Compound  Space group  Case  Method  Remark  Result
defect complex of an oxygen vacancy and an added nitrogen atom near the a-SiO2/a-InGaZnO4 heterointerface (model 2)  -  within non-crystalline InGaZnO4, 1.3 Å from interface no. 2  HISS  one site in one model; a lower structure may be missing; the passivant doesn't stay bonded at the defect; includes a wider rearrangement of the stack; an unsure charge correction; not checked against measurements  detachment energy of nitrogen as a free atom when the Fermi level lies at the valence band edge of amorphous InGaZnO4 5.86 eV
B2La3N3Ni2  No. 139  structure optimized with r2SCAN  PBEsol + Boltzmann transport with a constant mean free path  the same calculation in r2SCAN missed its lab check; so anisotropic that a polycrystal's value can lie far from the mean  apparent carrier density 1/(e·abs(⟨R_H⟩)) at 295 K 1.96 ×10²² cm⁻³; 295 K Hall mobility per nm of MFP 2.20 cm²/(V s)
amorphous Zn2SiO4  -  reaction Zn-O + H2O → Zn-OH + H-O of one molecule with one Zn-O bond, at one 1.93 Å bond picked for a low transition state, with the attacked Zn bonded to 4 O, and the leaving O to 1 Si and 2 Zn at angles of 107° and 117° to the bond  PBE0-D3(BJ) on r2SCAN+rVV10 geometries  a learned potential made the glass  computed E_g (Γ point, unreacted cell without the molecule) 4.85 eV; computed supercell band gap at Γ with the unreacted molecule nearby 4.88 eV
elementary step CH2CHCH2NC* → CH2CHCHNC* + H* on the Ni-terminated (100) surface of δ-Ni2Si (axes b < a < c)  -  -  rev-vdW-DF2  -  stretched C-H bond length in the TS geometry (bond breaking) 1.58 angstrom; magnitude of the imaginary frequency at the transition state in the rigid-slab approximation 828 cm-1; net charge on the adsorbate at the saddle point (Bader partitioning) -0.41 e; ΔZPE‡ (forward) -0.16 eV
non-crystalline In-Zn oxide of metal composition In:Zn = 5:1  -  Zn atom (bonded to 4 O; 3.55 Å from the defect) at an O vacancy holding one H (charge +1; as H on metal; the missing O was bonded to 4 In and 1 Zn; nearest metals Zn at 1.9 Å, In at 2.4 Å, In at 2.6 Å, In at 2.8 Å and In at 2.8 Å)  HSE06 on r2SCAN geometries  such values missed their lab check; a learned potential made the glass  C_Q(⁶⁷Zn) 18.1 MHz
polar orthorhombic (Pca21) Hf0.5Zr0.5O2 with V on 12.5% of the cation sites and compensating vacancies on 3.12% of the cation sites  -  stress-free, one quasi-random Zr14Hf13V4O64 cell, uniform polarization reversal with the polar and spacer layers swapping roles  r2SCAN+rVV10  this method missed its lab check; real films switch at far lower fields  theoretical intrinsic coercivity from the steepest slope of the polarization-reversal path, forward 14.0 MV/cm; E_c,int from the path's maximum slope, backward direction 4.8 MV/cm
gaseous PH2(NEtMe)  -  name: (ethylmethylamino)phosphine  ωB97X-D3(BJ)  -  P partial atomic charge (Hirshfeld) 0.09 e; lowest Hirshfeld charge q(H) of any H atom bonded only to the central P -0.03 e; maximum partial charge (Hirshfeld) of any monatomic H ligand on the central P -0.01 e; Hirshfeld group charge of the methylethylamido (NMeEt) ligand -0.04 e
thin melt-quenched TiN liner on Os2Al3-type Ru2Al3(110)  -  layer with 44 atoms nm⁻², mean of 2 structures, cell cross-section 155 Å²  r2SCAN  a learned potential made the layer  mean Al-N nearest-neighbour distance for bonds between added atoms and the substrate 2.09 angstrom; mean Al-Ti nearest-neighbour distance for bonds between added atoms and the substrate 2.94 angstrom; mean Ru-N nearest-neighbour distance for bonds between added atoms and the substrate 2.16 angstrom; mean Ru-Ti nearest-neighbour distance for bonds between added atoms and the substrate 2.90 angstrom
non-crystalline Ga-Zn oxide of metal composition Ga:Zn = 5:1  -  O atom (bonded to 2 Ga and 1 Zn; 2.50 Å from the defect) at interstitial H (charge -1; as H on metal; nearest metals Ga at 1.5 Å, Ga at 1.8 Å, Ga at 3.0 Å, Ga at 3.1 Å and Ga at 3.2 Å)  HSE06 on r2SCAN geometries  such values missed their lab check; a learned potential made the glass; usually not the lowest form at this charge  electric quadrupole coupling constant C_Q of the O-17 nucleus 3.56 MHz
α-cristobalite SiO2(101) with 4.9 NH2 per nm²  -  band of the antisymmetric N-H stretch of hydrogen-bonded NH2 bonded to Si (one mode per cell) at the reacting site after the step N-H* + Hf(NEtMe)4 → N-Hf(NEtMe)3* + HNEtMe, 1.6 nm² cell  rev-vdW-DF2  not checked against measurements; one of several forms of this termination; the product may have lower forms  absolute IR intensity A per cell (E-field perpendicular to the surface) 45 km/mol
ALD surface step NH3* + Cl* → NH2* + HCl* on Mo(110) with 8.9 nm⁻² of preadsorbed Cl  -  1.12 nm² surface supercell  harmonic transition-state theory on optB88-vdW//rev-vdW-DF2  the same calculation in rev-vdW-DF2 missed its lab check on clean surfaces' barriers; the barrier may be too high, as the path starts above the reactants' lowest state; the layer rearranges into a higher form than its reference, and a lower one may exist  log10 of the reverse reaction rate per site in s⁻¹ at unit coverages and 300 °C 7.4
gaseous Ta(NtBu)(NEt2)  -  name: (tert-butylimido)(diethylamido)tantalum  r2SCAN-D4//ωB97X-D3(BJ)  -  electronic energy difference (triplet minus singlet) 0.26 eV
the gas-phase dissociation Nb(SH)4⁺ → Nb(SH)3⁺ + SH  -  -  ωB97M-V//ωB97X-D3(BJ)  not checked against measurements  energy of dissociation at 0 K 3.41 eV
rs-MgO (16-f.u. supercell, 4 Mg replaced with Ca)  -  one special quasirandom structure, stress-free geometry, space group P1, pseudocubic a ≤ b ≤ c, mechanically clamped single domain at 0 K  PBEsol  the same calculation in r2SCAN+rVV10 missed its lab check; r2SCAN+rVV10 misses the rise in permittivity seen in real (Be,Mg)O films  lowest principal static dielectric constant 13.5; middle eigenvalue of the static dielectric tensor 14.8; largest principal component of the total (electronic + ionic) static dielectric tensor 16.3
dication [Pb(NH3)6]²⁺ in water  -  distorted pentagonal pyramidal, singlet  B3LYP-D4/C-PCM with no outer waters  -  distance from the most positive H to its bonded N atom 1.023 angstrom; zero-point vibrational energy 578.5 kJ/mol; coordination number of the Pb center 6
a free-standing (101) film of 8 cation layers cut from polar orthorhombic (Pca21) ZrO2  -  polar axis c, with 1 × (F⁻ added on the positive face and H⁺ added on the negative face) per 37 Å² cell  HSE06 on r2SCAN+rVV10 geometries  not checked against measurements  surface energy γ (mean of both faces, relative to the crystal and free HF at 0 K) 1.0 J m-2; relative energy ΔE taking the bulk m-phase (P21/c) and isolated HF at 0 K as zero 363.9 meV per cation; ΔE_bulk of the parent phase relative to the m-phase (P21/c) 62.7 meV per cation; HF adsorption energy per pair of charges placed on the faces, relative to the clean slab (negative if exothermic) -3.410 eV